[DFT-PBEsol] ScOI, two-dimensional crystal: electron affinity = 3.74 eV
[HISS] Mg2GeO4 (Pbam), (010) surface, 13.5 Å thick layer: electron affinity = 2.13 eV
[HSE06+D3] LuOBr (R-3m), two-dimensional crystal, 2 layers thick: electron affinity = 2.83 eV
[DFT-PBEsol] ordered CdS0.5Se0.5 (Pmmn), (100) surface, 7.8 Å thick layer: electron affinity = 4.98 eV
[vdW-DF] AlGeO3 (P-31m), (10-10) surface, 16.8 Å thick layer: electron affinity = 3.53 eV
[PBE0@PBE] BiSbTe3, neutral Te vacancy (next to 3 Bi and 3 Sb) in a sheet, 20-atom cell (remark: doubtful): electron affinity = 4.03 eV
[DFT-PBEsol] CaMnF6 (Fm-3m), (001) surface, 12.1 Å film: electron affinity = 5.85 eV
[DFT-HSE06] RbBiF6 (R-3), (11-20) surface, 11.7 Å thick layer: electron affinity = 6.04 eV